DFT results

Calculations on the (010) surface of ErMgNi (Cmcm) with RPBE yield a RPBE adsorption energy of H of -0.665 eV, a CO adsorption energy (RPBE) of -1.65 eV and a RPBE adsorption energy of H relative to that of CO of 0.98 eV.

Calculations on Ho3Co4Ga4 (I-43m) with revTPSS (remark: 4f levels left out) yield a theoretical VBM–CBM gap of 0.0 eV.